First-principles data

When an O atom (bonded to 1 In, 1 Ga and 1 Zn; 2.14 Å from the defect) at interstitial H (charge +1; as a hydroxyl; nearest metals In at 2.8 Å, Zn at 2.9 Å, In at 3.0 Å, Zn at 3.0 Å and In at 3.1 Å) in low-density a-InGaZnO4 (ρ = 5.24 g/cm³) is calculated with LAK on r2SCAN geometries (remark: such values missed their lab check; a learned potential made the glass; includes a lasting rearrangement of the glass), the ¹⁷O QCC (C_Q) is 4.44 MHz.